When a surface Mo atom (bonded to O and 10 Mo, and to C of the adsorbate; 1.1 Å below the adsorbate-free surface's top heavy atom; one of 2 alike) beside reacted AlMe3 (split into C2H6Al (on O) and CH3 (on Mo)) on Mo(110), with half a layer of O in threefold hollows (2×1) (coverage 0.89 per nm²) is calculated with r2SCAN ΔSCF on r2SCAN+rVV10 geometries (remark: its lab check passed, but had no case like this; other products may be lower), the core-level Mo 3d5/2 binding energy (from the Fermi level, calibrated to one measured line) is 228.16 eV, the core-level Mo 3d5/2 binding-energy shift (relative to the substrate's own line) is 0.26 eV, the initial-state part of the Mo 3d5/2 shift (relative to the substrate's own line) is 0.35 eV and the final-state (screening) part of the Mo 3d5/2 shift (relative to the substrate's own line) is -0.09 eV.